With r2SCAN meta-GGA, we obtain for the In4GaAsSb4(010) surface (space group Imm2) (slab thickness = 9.0 Å) a calculated band gap of 0.76 eV.
With HSE06 hybrid DFT, we obtain for the CoCu4Al5(100) surface (space group C2/m) (slab thickness = 20.0 Å) a calculated band gap of 0.00 eV.
With v2-sregTM, we obtain for Ti3Ni2AgAl15 (space group Cm) a calculated band gap of 0.00 eV.
Calculations on the Ti3CoS6(11-20) surface (space group R-3) (slab thickness = 5.7 Å) with r2SCAN meta-GGA yield a calculated band gap of 0.00 eV. Measurements on bulk Co0.3333TiS2 (alloy) find a band gap of 0 eV (a metal, no gap).
With r2SCAN+rVV10, we obtain for Mo2W6Cr (space group Immm) a calculated band gap of 0.00 eV.
With HISS, we obtain for the (111) surface of BaBi3 (space group Pm-3m) (11.7 Å film) a calculated band gap of 0.00 eV.
With HSE06 hybrid DFT, we obtain for TiV2C2 (space group R-3m) a calculated band gap of 0.00 eV.
Calculations on ScAlTe3 (space group R-3) with HSE06 hybrid DFT yield a calculated band gap of 0.85 eV.